Simulation summary

With binary-encounter-Bethe (BEB) theory on Hartree-Fock orbitals with an ωB97M-V threshold, we obtain for gaseous ZnEt(OSiMe3) (name: ethyl(trimethylsiloxo)zinc) (remark: not checked against measurements) a peak total electron-impact ionisation cross-section of 21.1 Å² and an incident electron energy at maximum ionization cross section of 78 eV.
With DFT-r2SCAN, we obtain for Zn at the metal/ceramic-type coincidence boundary joining Cu(111) to the Si-terminated (111) face of 3C-SiC (areal solute density 1/0.72 nm⁻², commensurate 13:9 surface cells, θ = 13.9°, ε(SiC) = -1.4%, -1.4%) (remark: not checked against measurements; an idealized interface, with no sites tried inside the SiC) a solute segregation energy to the lowest-energy site from a substitutional site in bulk Cu (negative if bound) of 0.00 eV.
With DFT-r2SCAN, we obtain for an In atom (neighbours O at 2.12, 2.15, 2.17, 2.20 and 2.25 Å; nearest metal Ga at 3.00 Å; 2.13 Å from the defect) at an O vacancy (charge +1; the missing O was bonded to 1 In, 1 Ga and 1 Zn; nearest metals Ga at 1.7 Å, In at 2.1 Å, Zn at 2.4 Å, In at 3.5 Å and In at 3.5 Å) in amorphous In-Ga-Zn-O (In:Ga:Zn = 1:1:4) (remark: a learned potential made the glass; it may ionize in a larger cell; this form is never the stable one in HSE06) a site-projected s spin magnetisation (PAW sphere) of 0.021 electrons, a spin-up minus spin-down p occupancy of the atom's PAW sphere of 0.016 electrons and a d-orbital spin population in the atom's PAW sphere of 0.005 electrons.
With CCSD(T)//ωB97X-D3(BJ), we obtain for the gas-phase reaction e + TaO(NH<sub>2</sub>)<sub>2</sub> → Ta(NH<sub>2</sub>)<sub>2</sub> + O⁺ + 2e (remark: not checked against measurements) a thermodynamic energy threshold E<sub>thr</sub> at 0 K of 21.76 eV.
With DFT-r2SCAN, we obtain for the bcc W(110) / MnP-type PtSi(010) junction (lower crystal first, 14:3 ratio of surface cells, max. strain 1.8%, 6° between close-packed directions of adjacent crystals) (remark: this method missed its lab check; an idealized interface; a lower structure may exist) a work of adhesion between bottom W and top PtSi of 3.74 J/m².
Calculations on a shorted capacitor of polar (Pca21) ZrO2 (111) between Ir(111) electrodes (6 cation planes thick, fcc Ir strained to fit the film, abrupt single-domain model, polarization counted from cubic fluorite) with r²SCAN+rVV10 (remark: not checked against measurements) yield a film-center-to-bulk ratio of out-of-plane polarization of 109 %.
With rev-vdW-DF2 on r²SCAN+rVV10 geometries, we obtain for the reaction Si-N + H2 → Si-H + H-N of one molecule with one Si-N bond in hydrogenated amorphous silicon nitride (SiN:H) with 20% H (modelled as Si44N62H26) (at one 1.8 Å bond picked as typical, with the attacked Si bonded to 4 N, and the leaving N to 3 Si at angles of 113° and 140° to the bond) (remark: barely checked against measurements; the glass is a bond-switching model; probably about 0.2 eV too low, to judge by coupled cluster on molecules) a transition-state energy relative to the gas-phase molecule and pristine glass of 2.53 eV and a barrier height from the molecule's lowest-energy configuration adjacent to the bond of 2.43 eV.
With DFT-r2SCAN, we obtain for a Zn atom (neighbours O at 1.87, 1.96, 2.05 and 2.17 Å; nearest metal Zn at 2.96 Å) in amorphous InZnO_x (In/Zn = 1/1) (quenched sample no. 4, free of defects) (remark: not checked against measurements; a learned potential made the glass) a Zn 1s binding energy shift without final-state effects, relative to the Zn average in the defect-free film of -0.11 eV.